Simulation summary

Calculations on Mg3Si4O10(O2) (space group No. 9) with r²SCAN+rVV10 yield an energy separation between the two highest valence bands of 0.00 eV.
With r2SCAN, we obtain for G-La2Si2O7 (space group No. 14) an energy separation between the two highest valence bands of 0.00 eV.